| Formula | Symmetry | Method | G [GPa] | Young's modulus of elasticity [GPa] |
|---|---|---|---|---|
| Nb2MoGaC2 | P6_3/mmc | r²SCAN | 125 | 314 |
| TiGa3 | Pm-3m | r²SCAN | 29 | 79 |
| ilmenite-type NiMnO3 | - | r²SCAN | 112 | 287 |
| Mg2GeSiP4 | I-4 | r²SCAN | 36 | 94 |
| orthorhombic CoP | - | r²SCAN | 118 | 296 |
| Cu3O2(BO3) | P2_1/c | r²SCAN | 43 | 106 |
| AgMgGaTe3 | I-42d | r²SCAN | 16 | 42 |
| RaCu2BiSb | P4/nmm | r2SCAN+rVV10 | 28 | 73 |
| 1T-NbTe2 | P-3m1 | r2SCAN+rVV10 | 25 | 60 |
| Ge2TeSe | Pm | r²SCAN | 21 | 51 |
| W3B2 | P4/mbm | r²SCAN | 196 | 495 |
| Hf3Ni2Si3 | Cmcm | DFT-LDA | 104 | 263 |
| La2MgNiO6 | R-3 | r²SCAN | 76 | 198 |
| KLiF2 | P4/nmm | r2SCAN+rVV10 | 16 | 43 |
| NiPdPtGe | Fmmm | r²SCAN | 61 | 167 |
| Hg8Zn3MnTe12 | P1 | r2SCAN+rVV10 | 16 | 42 |